Task: estimate the PBEsol result for AgRhGeS$_{4}$ [Imma].
Answer: bulk modulus 100 GPa

Q: What does HSE06 give for K5InO2S [P4/mmm]?
A: The bulk modulus is 20 GPa.

Task: estimate the PBEsol result for YScGa$_{2}$O$_{4}$Se$_{2}$ [I4mm].
Answer: bulk modulus 110 GPa

Task: estimate the PBEsol result for Li2Mg2TlGaO6 [C2].
Answer: bulk modulus 130 GPa

Q: What does PET-OMAD-S (machine-learned potential) give for Cd2ZnSeTe2 [C222]?
A: The bulk modulus is 52 GPa.

Q: What does PET-MAD-S 1.6 (machine-learned potential) give for YScCS [P6$_{3}$mc]?
A: The bulk modulus is 106 GPa.

Q: What does HSE06 give for InAl3NSb3 [R3m] (remark: doubtful: the cell is unstable against strain in DFT)?
A: The bulk modulus is 66 GPa.

Q: What does PBEsol give for LuInC₃N₆ [R3c, rhombohedral]?
A: The bulk modulus is 80 GPa.

Q: What does HISS give for Ti$_{3}$Zn [Pm-3n]?
A: The bulk modulus is 128 GPa.

Q: What does AM05 give for Cu₂ZnTiS₄ [I-42m, tetragonal]?
A: The bulk modulus is 80 GPa.

Task: estimate the PET-OMat-S (machine-learned potential) result for Eu$_{2}$CdBi$_{2}$ [Cmc2$_{1}$].
Answer: bulk modulus 28 GPa

Task: estimate the LDA result for Li$_{2}$BaCaSb$_{2}$ [P-3m1].
Answer: bulk modulus 40 GPa